Computed values

Ca5ZnO6 (C2/m)
functional: DFT (r2SCAN)
electron mass (along c): 0.43 m_e
electron mass (normal to the bc plane): 0.44 m_e
electron mass (along b): 0.46 m_e

C10H6BrNO2 (P-1, #2)
functional: r2SCAN+rVV10
electron mass (at 15° from [10−1]): 1.7 m_e
electron mass (at 21° from the normal to the ac plane): 5.3 m_e
electron mass (at 21° from [1−11]): 31 m_e